Computed values

[HSE06 on r²SCAN geometries] low-density a-InGaZnO4 model with ρ = 5.24 g·cm⁻³, O atom (bonded to 2 Ga and 1 Zn; 3.38 Å from the defect) at interstitial H (charge -1; as H on metal; nearest metals In at 1.9 Å, In at 2.1 Å, Ga at 3.1 Å, Ga at 3.1 Å and Zn at 3.4 Å) (remark: such values missed their lab check; a learned potential made the glass; usually not the lowest form at this charge): electric quadrupole coupling constant C_Q of the O-17 nucleus = 6.13 MHz